Computed values

Compound & Space group & System & Method & Result \\
\hline
RbCl & Pm-3m & +0.5% biaxial strain in the (110) plane & DFT (PBEsol) & strain energy 0.107 meV/atom; half-trace of the in-plane stress tensor (compression negative) 0.185 GPa \\
HfWC & P3m1 & - & PET-OMat-S (machine-learned potential) & lowest Γ-point phonon frequency excluding acoustic modes (imaginary reported as negative) 118.9 cm-1 \\